rhombohedral YAl3O6 (space group R3), +0.75% uniaxial strain along [0001]; GGA-PBEsol (remark: without LO-TO splitting); highest phonon wavenumber at q = 0 (without LO–TO splitting): 737 cm^-1
monoclinic BaSr3Au4Sb4 (space group C2/m); PET-OMat-S (machine-learned potential); lowest ω_opt(Γ) (< 0 if imaginary): 32.36 cm^-1
orthorhombic RhGaS (space group Pmn21), +2% uniaxial strain along [010]; PET-MAD-S 1.6 (machine-learned potential); volume per atom: 16.3 Å³/atom
orthorhombic TaV2Ge6 (space group C222); HSE06; electronic density of states near the Fermi level (within about 0.2 eV): 0.360 states/eV per atom
Co4Al3Ge (space group P4/mmm); GGA-PBEsol; lowest ω_opt(Γ) (< 0 if imaginary): 106.8 cm^-1
tetragonal LaYSb (space group P4/nmm); GGA-PBEsol; electronic density of states near the Fermi level (within about 0.4 eV): 1.142 states/eV per atom; ω_max(Γ) of the simulation cell: 178.8 cm^-1
tetragonal PbGaAlTe4 (space group P4/nbm); HSE06 (remark: without LO-TO splitting); highest phonon wavenumber at q = 0 (without LO–TO splitting): 340 cm^-1
monoclinic NaLi3Be2S4 (space group Cm); HSE06; calculated energy gap: 5.08 eV